Computed values

- Nd2Co(SO4)2(TeO3)2 in P-1: r2SCAN+U rms displacement along one axis at 298 K (Nd) 0.088 Å, rms displacement along one axis at 298 K (Co) 0.090 Å, rms displacement along one axis at 298 K (Te) 0.092 Å, rms displacement along one axis at 298 K (S) 0.094 Å, rms displacement along one axis at 298 K (O) 0.121 Å
- orthorhombic KSCN: DFT (r2SCAN) rms displacement along one axis at 298 K (K) 0.171 Å, rms displacement along one axis at 298 K (C) 0.153 Å, rms displacement along one axis at 298 K (N) 0.179 Å, rms displacement along one axis at 298 K (S) 0.171 Å
- CaZnNiF6 in P42nm: r2SCAN+U rms displacement along one axis at 298 K (Ca) 0.097 Å, rms displacement along one axis at 298 K (Zn) 0.088 Å, rms displacement along one axis at 298 K (Ni) 0.081 Å, rms displacement along one axis at 298 K (F) 0.117 Å
- Sc4As3Te in Cmmm: DFT (r2SCAN) rms displacement along one axis at 298 K (Sc) 0.086 Å, rms displacement along one axis at 298 K (As) 0.076 Å, rms displacement along one axis at 298 K (Te) 0.076 Å